DFT results

crystal  space group  system  method  result
Al4Np  Imma, No. 74  H at an interstitial site (H_{i})  r2SCAN meta-GGA  binding energy of one added H atom -0.14 eV; volume that one added H atom takes up 3.3 Å³; change of the cell's net moment with one H atom added 8.04 μB
NaBa3TaO6  R-3c  -  r2SCAN meta-GGA  net magnetic moment 0.00 μB per atom